DFT results

Compound	Space group	System	Functional	Computed VBM–CBM gap [eV]	lab value
corundum-type In2O3	R-3c, No. 167	+3% biaxial strain parallel to (0001)	PBEsol	0.73	unstrained In2O3 (corundum type, R-3c): band gap 3.0 eV (approximate)
HfSnO4	Cmmm	+3% biaxial strain in the (001) plane, other dimensions held	HSE06@PBE	3.71	-
CaCo4O8	R-3m, No. 166	-	optB86b-vdW	0.00	-
NaYGe2O6	P4/mmm, No. 123	P = 8 GPa	GW (G0W0 from PBE)	3.59	-
ScGa2AlO6	R3, No. 146	-	PBE	3.82	-
GaAl2N2P	P21	+3% uniaxial strain along [100], other dimensions held	HSE06@PBE	3.37	-
CuCrO2	C2/m, No. 12	-	HSE03	3.04	CuCrO2 (R-3m): band gap 3.2 eV
MoAsF	R3m, No. 160	under uniaxial strain of +2.25% in the [1-100] direction, other dimensions fixed	GW (G0W0 from PBE)	1.52	-